DFT results

Task: estimate the DFT (PBEsol) result for ordered Hf₀.₅Zr₀.₅Co₂ in F4̄3m, No. 216 (remark: without LO-TO splitting).
Answer: top zone-centre optical mode 321 1/cm

Task: estimate the PET-MAD-S 1.6 (machine-learned potential) result for YVIr2Sb2 in Pmn21 (remark: without LO-TO splitting).
Answer: top zone-centre optical mode 283 1/cm

Task: estimate the HSE06 hybrid DFT result for Ti6Ga2S in Fm-3m (remark: without LO-TO splitting).
Answer: top zone-centre optical mode 496 1/cm

Task: estimate the DFT-LDA result for NiAl2 in Fm-3m (remark: without LO-TO splitting).
Answer: top zone-centre optical mode 312 1/cm

Task: estimate the HSE12s result for Cr1 Hf2 N4 Zr1 in Pmmm, No. 47 (remark: without LO-TO splitting).
Answer: top zone-centre optical mode 599 1/cm

Task: estimate the BEEF-vdW result for WCo2Ni in P4/mmm (remark: without LO-TO splitting).
Answer: top zone-centre optical mode 250 1/cm

Task: estimate the PET-OMat-S (machine-learned potential) result for Au1 Cu2 In2 in I4mm, No. 107 (remark: without LO-TO splitting).
Answer: top zone-centre optical mode 174 1/cm

Q: What does SevenNet-l3i5 (machine-learned potential) give for Ni1 Ru3 Zr2 in R3̄m, No. 166 (remark: without LO-TO splitting)?
A: The top zone-centre optical mode is 289 1/cm.

Task: estimate the EAM (force field) result for Co3 Cu1 Ni2 in Amm2, No. 38 (remark: without LO-TO splitting).
Answer: top zone-centre optical mode 309 1/cm

Task: estimate the CHGNet 0.3.0 (machine-learned potential) result for Bi6 O12 Ru1 in R3̄, No. 148 (remark: without LO-TO splitting).
Answer: top zone-centre optical mode 577 1/cm

Q: What does BEEF-vdW give for Na1 P1 Zn1 in P6̄m2, No. 187 (remark: without LO-TO splitting)?
A: The top zone-centre optical mode is 328 1/cm.

Task: estimate the HSE06 hybrid DFT result for Ga2 Ir2 Pb1 in P6₃/mmc, No. 194 (remark: without LO-TO splitting).
Answer: top zone-centre optical mode 215 1/cm

Q: What does DFT (PBEsol) give for Hg2SiS4 in I-42m (remark: without LO-TO splitting)?
A: The top zone-centre optical mode is 514 1/cm.

Q: What does MACE-MPA-0 (machine-learned potential) give for Ni1 Pt1 Ru4 in Pm, No. 6 (remark: without LO-TO splitting)?
A: The top zone-centre optical mode is 212 1/cm.

Q: What does MACE-MPA-0 (machine-learned potential) give for Bi2 Cl1 Gd1 O4 in P4/mmm, No. 123 (remark: without LO-TO splitting)?
A: The top zone-centre optical mode is 511 1/cm.

Task: estimate the DFT (PBEsol) result for Li2 Sc1 Te4 Y1 in P2/m, No. 10 (remark: without LO-TO splitting).
Answer: top zone-centre optical mode 262 1/cm

Task: estimate the DFT (PBEsol) result for Co1 Fe4 Mn2 Ni5 in Pmm2, No. 25 (remark: without LO-TO splitting).
Answer: top zone-centre optical mode 302 1/cm

Q: What does MACE-MPA-0 (machine-learned potential) give for Ge3 Mn1 S2 Te2 in R3̄m, No. 166 (remark: without LO-TO splitting)?
A: The top zone-centre optical mode is 216 1/cm.

Q: What does PET-OMat-S (machine-learned potential) give for Ba2 Pb1 Te3 in P3̄m1, No. 164 (remark: without LO-TO splitting)?
A: The top zone-centre optical mode is 117 1/cm.

Task: estimate the DFT (PBEsol) result for ZrO2 in Pca21 (remark: without LO-TO splitting).
Answer: top zone-centre optical mode 712 1/cm
Measurements on ZrO2 (monoclinic, P21/c) find a highest zone-centre phonon of 757 cm⁻¹ (highest Raman-active mode, Raman spectroscopy).

Q: What does MACE-MPA-0 (machine-learned potential) give for Nb2 Si3 V2 in C2/m, No. 12 (remark: without LO-TO splitting)?
A: The top zone-centre optical mode is 335 1/cm.

Q: What does PET-OMat-S (machine-learned potential) give for Al1 C2 In1 Mo4 in P6̄m2, No. 187 (remark: without LO-TO splitting)?
A: The top zone-centre optical mode is 586 1/cm.

Task: estimate the MACE-MPA-0 (machine-learned potential) result for Co1 Mn4 Ni15 in P4/mmm, No. 123 (remark: without LO-TO splitting).
Answer: top zone-centre optical mode 265 1/cm

Q: What does HSE06 hybrid DFT give for Hg1 K1 Rb1 Te1 in F4̄3m, No. 216 (remark: without LO-TO splitting)?
A: The top zone-centre optical mode is 94 1/cm.